Simulation summary

Compound  Space group  System  Method  Electronic DOS in a window of about ±0.4 eV centered on the Fermi energy [states/eV per atom]
ZrNbW4  #216  Zr-site Hf (Hf_Zr), 1-in-4 replacement  BLYP  0.662